{"compound": "monoclinic ZrO2", "space_group": "P21/c", "system": "nearest-neighbor Nb_Zr–V_O pair, charge 0, spin 1/2, on the O site with 4 Zr at a mean 2.21 Å, about C1 symmetry, nucleus: Nb with 6 O at 2.04 to 2.26 Å, part of the defect and with the most spin", "method": "r2SCAN on HSE06 geometries", "remark": "transition-metal guests' couplings missed their lab check; much of the isotropic part may be the PAW potential's error; the PAW potential put a test molecule's isotropic part far off; the orbital term is left out, and may be large; in a test radical the isotropic part was over 25% off the all-electron value", "A_iso(⁹³Nb) [MHz]": -158}